First-principles data

GGA-PBEsol predicts that tetragonal N₃Nb₄ has a lattice constant a of 4.360 Å and a lattice constant c of 8.577 Å. Measurements on it find a = 4.382, c = 8.632 Å (tetragonal ordered). DFT-LDA gives the (101) surface plane of As₂Fe₂Rb [I4/mmm] (10.7-Å-thick slab) (remark: doubtful) a spin polarisation near the Fermi level of -46.04 %. MACE-MPA-0 (machine-learned potential) gives the (010) surface plane of Ga₃InP₄ [Cm] (7.8-Å-thick slab) a surface energy of 0.63 J/m2. r2SCAN meta-GGA predicts that a neutral Si vacancy (site 2 of 3) in Pt2Ni6GeSi3 [Pm] (24-atom cell) (remark: doubtful: the average over energy may be far from the value at the Fermi level itself, and can even change the other way) has a density of states within about 0.4 eV of the Fermi level of 0.440 states/eV per atom. GGA-PBE predicts that Al₂InN₄Sc [R3̄m] (remark: without LO-TO splitting) has a highest zone-center phonon of 703 cm-1. GGA-PBEsol predicts that the (112̄0) surface plane of CuGaSTe [R3m] (4.0-Å-thick slab) has a mean distance to the nearest neighbour of 2.303 Å, a distance between the film's outermost nuclei of 2.398 Å and a shortest distance between two atoms of 2.196 Å. GGA-PBEsol predicts that the (100) surface plane of MoNTa [P4/nmm] (7.7-Å-thick slab) has a mean distance to the nearest neighbour of 2.096 Å, a distance between the film's outermost nuclei of 6.154 Å and a shortest distance between two atoms of 1.987 Å. SevenNet-0+D3(BJ) (machine-learned potential) predicts that Ge substituting for Si in SiO2 [I41/amd] (1 in 10) has a substitution energy of 3.36 eV. GGA-PBE predicts that a 2D sheet of PtSSe₂SnTe (remark: doubtful) has an electron affinity of 4.30 eV. HSE06@PBE predicts that a 2D sheet of CdH₂O₂ [P3̄m1] (4L) has an ionization potential of 5.54 eV. HSE06@PBE gives the (001) surface plane of CdNa₂S₄Sn [I4̄2m] (16.4-Å-thick slab) an electron affinity of 5.37 eV. MACE-MPA-0 (machine-learned potential) gives the (010) surface of Li3AlGa2S3Se3 [Cm] (5.5 Å film) a surface energy of 0.43 J/m2. GGA-PBE predicts that a film, in (100) orientation, of Ge₂Si₄W₃ (approximately 12 Å in thickness, {112}-oriented with respect to the parent tetragonal axes) has a density of states within about 0.2 eV of the Fermi level of 0.402 states/eV per atom. DFT-LDA predicts that the (110) surface plane of gallium monophosphide (GaP) (7.7-Å-thick slab) (remark: doubtful: it includes the strain energy of another functional's geometry) has a surface energy of 1.00 J/m2. Experiment gives it a surface energy of 1.5 J/m² (single crystal, (110) face, indentation bend fracture). GGA-PBE gives the (010) surface of Ta2O5 [Cmmm] (6.6 Å film) a mean distance to the nearest neighbour of 1.941 Å, a distance between the film's outermost nuclei of 4.550 Å and a shortest distance between two atoms of 1.893 Å. GGA-PBEsol predicts that AlIn2Ga3Sb6 [P31m] has a density of 5.414 g/cm³, a mean distance to the nearest neighbour of 2.676 Å, a lattice constant a of 7.631 Å, a lattice constant c of 7.275 Å, a mean distance from In to its 4 nearest neighbours of 2.793 Å and a mean distance from Al to its 4 nearest neighbours of 2.645 Å.